Computed values

With DFT-LDA, we obtain for the (111) surface of W (space group Im-3m) (6.4 Å film) an electronic density of states near the Fermi level (within about 0.2 eV) of 0.948 states/eV per atom.